Computed values

compound; space group; system; functional; result
AgMg2GaS4; Pmn21, no. 31; -; SevenNet-l3i5 (machine-learned potential); bulk modulus B_0 56 GPa
CdHgS2; Pmn21, no. 31; at the lattice parameters of CdHgSe2; HSE06 hybrid DFT; calculated band gap 0.88 eV